Simulation summary

Compound  Space group  Method  Mean density of states in a window of roughly ±0.2 eV centred on EF [states/eV per atom]  ⟨vF⟩ [10⁵ m/s]
Ag₂LiSi  Fm3̄m  DFT-HSE06  0.210  12.69